Relaxed structures from a DFT study of Ni on Ga's site at the P core of the Lomer edge dislocation in GaP (F-43m)

They can include metastable forms and reference structures, such as a clean host or a free molecule. Learned potentials proposed many of the starting structures, and made any amorphous part.

The defect in the dipole's cell (Ga279NiP280, charge -1, net moment 2 μB), relaxed in r2SCAN:
560
Lattice="19.1433 -19.3605 -1.9294 19.1434 19.3605 1.9258 0 0 15.4207" pbc="T T T"
Ga 19.157 -17.299 -0.002
P 17.349 -15.869 -0.001
P 21.177 -15.92 -0.002
Ga 19.652 -11.772 -0.001
Ga 23.491 -11.805 -0.002
Ga 15.902 -11.673 0
Ga 12.139 -11.517 -0.001
P 25.491 -10.458 -0.001
P 21.591 -10.389 -0.002
P 10.205 -10.255 -0.003
P 14.07 -10.266 -0.001
P 17.816 -10.338 -0.001
Ga 8.295 -6.415 -0.002
Ga 12.12 -6.414 -0.002
Ga 15.87 -6.313 -0.001
Ga 19.594 -6.221 -0.002
Ga 23.454 -6.206 -0.002
Ga 27.381 -6.123 -0.001
Ga 31.32 -6.124 -0.001
P 10.207 -5.159 -0.002
P 6.46 -5.023 -0.002
P 13.956 -5.024 -0.002
P 17.657 -4.843 -0.002
P 21.471 -4.828 -0.002
P 25.358 -4.77 0
P 33.346 -4.773 -0.001
P 29.352 -4.656 0
Ga 8.998 -1.188 -0.002
Ga 11.419 -1.189 -0.002
Ga 5.324 -0.79 -0.001
Ga 15.094 -0.79 -0.002
Ga 1.466 -0.713 0.001
Ga 18.953 -0.712 -0.001
Ga 22.844 -0.66 -0.001
Ga 35.864 -0.667 0
Ga 31.901 -0.567 0.006
Ga 26.825 -0.522 0.011
P 28.195 1.379 0.144
P 18.792 -18.647 1.927
Ga 21.392 -14.552 1.925
Ga 17.575 -14.508 1.925
P 23.404 -13.202 1.926
P 19.538 -13.14 1.926
P 15.828 -12.997 1.927
Ga 10.206 -8.966 1.924
Ga 14.063 -8.974 1.926
Ga 17.821 -8.998 1.927
Ga 21.598 -8.998 1.926
Ga 25.485 -9.024 1.926
Ga 29.35 -9.033 1.926
P 8.272 -7.704 1.925
P 12.14 -7.704 1.926
P 15.943 -7.629 1.927
P 19.689 -7.592 1.926
P 23.531 -7.613 1.926
P 27.418 -7.564 1.927
Ga 10.208 -3.88 1.925
Ga 6.578 -3.715 1.925
Ga 13.84 -3.715 1.926
Ga 17.469 -3.483 1.925
Ga 21.295 -3.449 1.925
Ga 25.238 -3.364 1.926
Ga 33.474 -3.373 1.926
Ga 29.34 -3.216 1.928
P 8.452 -2.426 1.926
P 11.965 -2.428 1.926
P 4.919 -2.128 1.927
P 15.499 -2.129 1.925
P 19.289 -2.066 1.925
P 23.152 -2.032 1.923
P 35.557 -2.035 1.926
P 27.159 -1.924 1.925
P 31.551 -1.933 1.931
Ga 7.858 1.833 1.927
Ga 12.562 1.832 1.926
Ga 3.881 2.014 1.927
Ga 16.541 2.014 1.925
Ga 20.417 2.066 1.924
Ga 34.499 2.124 1.925
Ga 24.262 2.157 1.914
Ga 30.946 2.576 1.937
P 10.208 2.984 1.927
P 5.987 3.331 1.927
P 14.431 3.33 1.926
P 18.386 3.441 1.924
P 22.223 3.496 1.923
P 25.853 3.798 1.866
P 32.906 3.768 1.926
P 29.182 3.994 1.937
Ga 8.268 7.416 1.927
Ga 12.146 7.415 1.927
Ga 16.066 7.555 1.926
Ga 19.903 7.589 1.924
Ga 23.646 7.693 1.921
Ga 27.409 7.849 1.922
P 10.207 8.881 1.928
P 14.066 8.903 1.927
P 17.965 8.972 1.925
P 21.734 9.03 1.923
P 25.479 9.102 1.923
Ga 19.965 13.139 1.925
Ga 23.687 13.05 1.923
Ga 16.107 13.151 1.927
P 18.089 14.533 1.926
P 21.9 14.521 1.925
Ni 27.596 2.482 2.012
Ga 12.13 -11.528 3.842
P 14.064 -10.274 3.85
Ga 22.858 -0.656 3.846
P 20.782 0.713 3.85
P 24.685 0.787 3.84
P 28.277 1.294 3.769
Ga 21.984 4.854 3.844
Ga 25.662 5.082 3.797
Ga 33.032 5.088 3.848
Ga 29.327 5.319 3.8
P 23.725 6.369 3.845
P 31.258 6.547 3.84
P 27.417 6.571 3.849
Ga 19.168 -17.3 3.854
P 17.364 -15.868 3.854
P 21.184 -15.919 3.854
Ga 19.652 -11.773 3.853
Ga 23.491 -11.805 3.853
Ga 15.902 -11.674 3.854
P 25.491 -10.458 3.854
P 21.591 -10.389 3.853
P 10.205 -10.255 3.852
P 17.815 -10.339 3.854
Ga 8.296 -6.415 3.853
Ga 12.12 -6.415 3.853
Ga 15.871 -6.313 3.854
Ga 19.595 -6.221 3.853
Ga 23.454 -6.206 3.854
Ga 27.381 -6.124 3.855
Ga 31.32 -6.125 3.854
P 10.208 -5.159 3.853
P 6.46 -5.022 3.853
P 13.956 -5.024 3.853
P 17.657 -4.843 3.853
P 21.471 -4.828 3.853
P 25.358 -4.77 3.853
P 33.347 -4.773 3.855
P 29.352 -4.658 3.855
Ga 8.999 -1.187 3.853
Ga 11.421 -1.188 3.853
Ga 5.326 -0.789 3.854
Ga 15.097 -0.789 3.853
Ga 1.471 -0.713 3.854
Ga 18.958 -0.712 3.851
Ga 35.876 -0.668 3.851
Ga 26.839 -0.556 3.859
Ga 31.932 -0.579 3.859
P 7.427 0.516 3.854
P 12.993 0.515 3.853
P 3.521 0.667 3.855
P 16.902 0.666 3.852
P 34.056 0.781 3.853
P 30.498 1.27 3.868
Ga 10.208 4.451 3.854
Ga 6.15 4.715 3.855
Ga 14.267 4.714 3.853
Ga 18.168 4.808 3.851
P 8.247 5.969 3.855
P 12.168 5.969 3.854
P 16.154 6.158 3.853
P 20.019 6.222 3.851
Ga 14.073 10.336 3.855
Ga 17.96 10.362 3.853
Ga 21.734 10.365 3.851
Ga 25.49 10.391 3.85
P 16.028 11.747 3.855
P 23.611 11.737 3.851
P 12.14 11.796 3.856
P 19.867 11.772 3.853
Ga 18.271 15.908 3.854
Ga 22.093 15.878 3.852
P 20.274 17.296 3.853
Ga 27.718 2.542 5.711
P 25.781 3.767 5.742
P 18.786 -18.647 5.782
Ga 21.394 -14.552 5.781
Ga 17.579 -14.508 5.782
P 23.405 -13.202 5.781
P 19.541 -13.14 5.782
P 15.832 -12.996 5.784
Ga 10.207 -8.967 5.779
Ga 14.061 -8.978 5.778
Ga 17.821 -8.999 5.782
Ga 21.598 -8.998 5.781
Ga 25.484 -9.025 5.782
P 8.274 -7.704 5.78
P 12.141 -7.705 5.78
P 15.941 -7.632 5.78
P 19.688 -7.592 5.781
P 23.53 -7.613 5.782
P 27.418 -7.565 5.782
Ga 10.209 -3.88 5.781
Ga 6.579 -3.714 5.78
Ga 13.84 -3.715 5.78
Ga 17.469 -3.484 5.78
Ga 21.295 -3.448 5.778
Ga 25.232 -3.37 5.782
Ga 33.476 -3.375 5.784
Ga 29.348 -3.225 5.785
P 8.453 -2.426 5.78
P 11.965 -2.427 5.781
P 4.919 -2.127 5.781
P 15.5 -2.128 5.78
P 19.289 -2.066 5.779
P 23.153 -2.03 5.775
P 35.557 -2.033 5.78
P 27.161 -1.935 5.787
P 31.553 -1.935 5.785
Ga 7.86 1.833 5.782
Ga 12.561 1.832 5.781
Ga 3.885 2.014 5.783
Ga 16.538 2.013 5.779
Ga 20.403 2.06 5.776
Ga 24.197 2.119 5.763
Ga 34.524 2.118 5.779
Ga 31.001 2.57 5.777
P 10.209 2.985 5.782
P 5.989 3.331 5.782
P 14.429 3.33 5.781
P 18.381 3.44 5.779
P 22.205 3.492 5.774
P 32.944 3.771 5.782
P 29.348 4.115 5.765
Ga 8.268 7.416 5.783
Ga 12.147 7.415 5.782
Ga 16.068 7.554 5.781
Ga 19.906 7.587 5.778
Ga 23.653 7.687 5.772
Ga 27.413 7.848 5.772
P 10.208 8.881 5.783
P 14.067 8.902 5.782
P 17.967 8.971 5.781
P 21.74 9.025 5.778
P 25.482 9.1 5.778
Ga 19.965 13.14 5.78
Ga 23.687 13.051 5.779
Ga 16.107 13.151 5.783
P 18.089 14.533 5.782
P 21.901 14.521 5.78
Ga 19.164 -17.301 7.71
P 17.36 -15.869 7.71
P 21.181 -15.92 7.709
Ga 19.653 -11.772 7.71
Ga 23.491 -11.805 7.709
Ga 15.903 -11.674 7.712
Ga 12.14 -11.517 7.71
P 25.491 -10.458 7.709
P 21.591 -10.389 7.709
P 10.206 -10.257 7.707
P 14.071 -10.266 7.71
P 17.816 -10.339 7.71
Ga 8.296 -6.414 7.707
Ga 12.121 -6.415 7.707
Ga 15.869 -6.316 7.709
Ga 19.594 -6.221 7.708
Ga 23.453 -6.208 7.71
Ga 27.38 -6.127 7.711
Ga 31.322 -6.128 7.711
P 10.209 -5.159 7.708
P 6.461 -5.022 7.708
P 13.956 -5.024 7.708
P 17.656 -4.845 7.708
P 21.471 -4.827 7.707
P 25.357 -4.771 7.711
P 33.347 -4.774 7.712
P 29.353 -4.661 7.712
Ga 8.998 -1.187 7.708
Ga 11.42 -1.188 7.709
Ga 5.324 -0.789 7.709
Ga 15.095 -0.79 7.708
Ga 1.466 -0.713 7.71
Ga 18.954 -0.714 7.707
Ga 22.844 -0.668 7.704
Ga 35.866 -0.669 7.707
Ga 26.797 -0.574 7.709
Ga 31.911 -0.575 7.709
P 7.426 0.516 7.709
P 12.992 0.515 7.709
P 3.519 0.667 7.71
P 16.9 0.666 7.707
P 20.777 0.713 7.705
P 24.667 0.787 7.701
P 34.042 0.785 7.708
P 28.228 1.302 7.698
P 30.466 1.295 7.712
Ga 10.208 4.451 7.71
Ga 6.15 4.715 7.71
Ga 14.267 4.714 7.708
Ga 18.168 4.807 7.706
Ga 21.984 4.849 7.701
Ga 25.67 5.077 7.678
Ga 33.038 5.088 7.709
Ga 29.346 5.349 7.697
P 8.247 5.969 7.71
P 12.169 5.968 7.71
P 16.155 6.158 7.708
P 20.021 6.22 7.706
P 23.732 6.36 7.697
P 27.42 6.568 7.701
P 31.276 6.564 7.706
Ga 10.207 10.327 7.711
Ga 14.074 10.335 7.71
Ga 17.961 10.361 7.708
Ga 21.736 10.363 7.705
Ga 25.491 10.391 7.705
P 16.029 11.746 7.71
P 23.612 11.736 7.706
P 12.141 11.795 7.711
P 19.869 11.77 7.707
Ga 18.271 15.91 7.709
Ga 22.093 15.879 7.707
P 20.274 17.297 7.708
P 18.784 -18.648 9.637
Ga 21.392 -14.553 9.637
Ga 17.576 -14.509 9.639
P 23.404 -13.202 9.636
P 19.539 -13.141 9.637
P 15.828 -12.999 9.64
Ga 10.208 -8.966 9.634
Ga 14.06 -8.979 9.642
Ga 17.821 -8.998 9.638
Ga 21.598 -8.998 9.637
Ga 25.484 -9.025 9.637
P 8.274 -7.704 9.634
P 12.141 -7.704 9.635
P 15.941 -7.632 9.639
P 19.688 -7.591 9.636
P 23.531 -7.612 9.638
P 27.417 -7.565 9.638
Ga 10.208 -3.88 9.636
Ga 6.578 -3.714 9.636
Ga 13.839 -3.715 9.636
Ga 17.468 -3.485 9.635
Ga 21.292 -3.45 9.635
Ga 25.23 -3.369 9.638
Ga 33.473 -3.371 9.638
Ga 29.349 -3.224 9.639
P 8.452 -2.426 9.636
P 11.965 -2.427 9.636
P 4.918 -2.127 9.637
P 15.499 -2.128 9.636
P 19.287 -2.066 9.635
P 23.15 -2.031 9.635
P 35.554 -2.033 9.636
P 27.158 -1.925 9.641
P 31.546 -1.927 9.64
Ga 7.858 1.833 9.637
Ga 12.56 1.832 9.636
Ga 3.883 2.013 9.638
Ga 16.535 2.013 9.635
Ga 20.397 2.058 9.634
Ga 24.184 2.116 9.632
Ga 34.519 2.117 9.637
Ga 27.7 2.569 9.643
Ga 30.992 2.569 9.645
P 10.208 2.984 9.637
P 5.988 3.33 9.637
P 14.428 3.33 9.636
P 18.379 3.44 9.635
P 22.199 3.492 9.633
P 25.761 3.773 9.622
P 32.936 3.768 9.639
P 29.346 4.12 9.639
Ga 8.268 7.415 9.638
Ga 12.147 7.415 9.637
Ga 16.068 7.554 9.636
Ga 19.907 7.587 9.633
Ga 23.656 7.683 9.626
Ga 27.413 7.845 9.631
P 10.208 8.881 9.638
P 14.067 8.902 9.637
P 17.968 8.971 9.635
P 21.742 9.022 9.63
P 25.483 9.098 9.632
Ga 19.964 13.141 9.634
Ga 23.687 13.052 9.633
Ga 16.108 13.151 9.639
P 18.088 14.534 9.636
P 21.901 14.521 9.635
Ga 19.162 -17.301 11.565
P 17.358 -15.869 11.566
P 21.18 -15.92 11.564
Ga 19.651 -11.773 11.565
Ga 23.49 -11.805 11.564
Ga 15.9 -11.674 11.567
Ga 12.128 -11.53 11.581
P 25.49 -10.458 11.564
P 21.59 -10.389 11.564
P 10.206 -10.252 11.561
P 14.062 -10.275 11.571
P 17.814 -10.339 11.565
Ga 8.295 -6.415 11.563
Ga 12.119 -6.415 11.563
Ga 15.871 -6.312 11.564
Ga 19.594 -6.221 11.564
Ga 23.455 -6.204 11.566
Ga 27.38 -6.124 11.566
Ga 31.32 -6.126 11.565
P 10.207 -5.159 11.563
P 6.46 -5.023 11.563
P 13.955 -5.024 11.564
P 17.657 -4.842 11.563
P 21.471 -4.827 11.563
P 25.359 -4.766 11.569
P 33.345 -4.772 11.565
P 29.351 -4.657 11.568
Ga 8.998 -1.188 11.564
Ga 11.419 -1.189 11.564
Ga 5.323 -0.79 11.565
Ga 15.094 -0.79 11.563
Ga 1.465 -0.713 11.566
Ga 18.952 -0.714 11.563
Ga 22.841 -0.667 11.564
Ga 35.863 -0.669 11.565
Ga 26.796 -0.57 11.571
Ga 31.906 -0.572 11.571
P 7.425 0.516 11.565
P 12.991 0.515 11.564
P 3.518 0.666 11.566
P 16.898 0.666 11.563
P 20.775 0.713 11.563
P 24.663 0.788 11.564
P 34.039 0.785 11.566
P 28.224 1.308 11.595
P 30.461 1.298 11.58
Ga 10.208 4.451 11.565
Ga 6.149 4.714 11.565
Ga 14.266 4.714 11.564
Ga 18.166 4.807 11.563
Ga 21.98 4.851 11.563
Ga 25.663 5.085 11.559
Ga 33.032 5.085 11.572
Ga 29.344 5.353 11.578
P 8.246 5.969 11.565
P 12.168 5.968 11.565
P 16.154 6.158 11.564
P 20.018 6.221 11.562
P 23.725 6.366 11.557
P 27.417 6.571 11.561
P 31.275 6.566 11.567
Ga 10.207 10.326 11.566
Ga 14.074 10.334 11.565
Ga 17.961 10.361 11.563
Ga 21.733 10.367 11.555
Ga 25.491 10.392 11.559
P 16.028 11.746 11.565
P 23.612 11.737 11.559
P 12.141 11.794 11.567
P 19.867 11.773 11.56
Ga 18.269 15.909 11.564
Ga 22.092 15.878 11.562
P 20.272 17.296 11.563
P 18.785 -18.648 13.492
Ga 21.391 -14.553 13.492
Ga 17.572 -14.509 13.494
P 23.403 -13.202 13.491
P 19.536 -13.141 13.492
P 15.825 -12.997 13.494
Ga 10.206 -8.966 13.492
Ga 14.063 -8.973 13.492
Ga 17.821 -8.998 13.492
Ga 21.598 -8.998 13.491
Ga 25.485 -9.024 13.492
Ga 29.35 -9.034 13.492
P 8.272 -7.704 13.49
P 12.14 -7.704 13.491
P 15.943 -7.629 13.491
P 19.688 -7.592 13.491
P 23.531 -7.613 13.492
P 27.417 -7.564 13.493
Ga 10.208 -3.88 13.491
Ga 6.577 -3.715 13.491
Ga 13.839 -3.715 13.491
Ga 17.469 -3.483 13.491
Ga 21.293 -3.45 13.491
Ga 25.236 -3.36 13.499
Ga 33.473 -3.371 13.493
Ga 29.346 -3.217 13.494
P 8.452 -2.427 13.491
P 11.964 -2.428 13.491
P 4.918 -2.128 13.492
P 15.499 -2.128 13.491
P 19.288 -2.065 13.491
P 23.15 -2.031 13.493
P 35.554 -2.033 13.492
P 27.164 -1.913 13.505
P 31.547 -1.929 13.497
Ga 7.858 1.833 13.492
Ga 12.559 1.832 13.492
Ga 3.882 2.013 13.493
Ga 16.534 2.013 13.491
Ga 20.397 2.061 13.491
Ga 24.186 2.124 13.497
Ga 34.515 2.118 13.496
Ga 30.98 2.566 13.526
P 10.207 2.984 13.492
P 5.987 3.33 13.493
P 14.427 3.33 13.492
P 18.377 3.441 13.491
P 22.197 3.495 13.491
P 25.762 3.779 13.491
P 32.929 3.765 13.5
P 29.339 4.123 13.513
Ga 8.267 7.415 13.493
Ga 12.146 7.415 13.493
Ga 16.066 7.554 13.492
Ga 19.904 7.588 13.49
Ga 23.643 7.7 13.477
Ga 27.414 7.854 13.49
P 10.207 8.88 13.494
P 14.066 8.902 13.493
P 17.965 8.971 13.491
P 21.732 9.033 13.482
P 25.481 9.102 13.486
Ga 19.964 13.14 13.489
Ga 23.687 13.051 13.488
Ga 16.106 13.152 13.492
P 18.088 14.534 13.491
P 21.9 14.521 13.49
Ga 27.699 2.562 13.573
P 7.426 0.516 15.42
P 12.991 0.515 15.419
P 3.518 0.666 15.421
P 16.898 0.666 15.418
P 20.775 0.714 15.418
P 24.662 0.785 15.418
P 34.04 0.781 15.421
P 30.438 1.276 15.439
Ga 10.207 4.451 15.42
Ga 6.149 4.715 15.42
Ga 14.265 4.714 15.42
Ga 18.165 4.808 15.419
Ga 21.979 4.855 15.421
Ga 25.636 5.119 15.411
Ga 33.027 5.089 15.426
P 8.246 5.969 15.421
P 12.167 5.968 15.42
P 16.152 6.158 15.419
P 20.014 6.222 15.417
P 23.703 6.39 15.402
P 31.249 6.544 15.435
P 27.415 6.578 15.411
Ga 14.073 10.335 15.42
Ga 17.96 10.362 15.418
Ga 21.733 10.366 15.415
Ga 25.489 10.391 15.416
P 16.027 11.747 15.42
P 23.611 11.737 15.415
P 12.14 11.796 15.422
P 19.867 11.772 15.417
Ga 18.269 15.909 15.42
Ga 22.092 15.878 15.418
P 20.272 17.296 15.419
Ga 29.316 5.313 15.486
